First-principles data

formula  space group  system  theory  D(E) averaged from about 0.2 eV below to about 0.2 eV above EF [states/eV per atom]  energy relative to the unstrained structure [meV atom⁻¹]  direction-averaged in-plane stress σip (positive for tension) [GPa]
Ca2InLaSi  I4mm, #107  -1.5% biaxial strain in (001), no Poisson relaxation  PBEsol  0.993  4.034  -1.521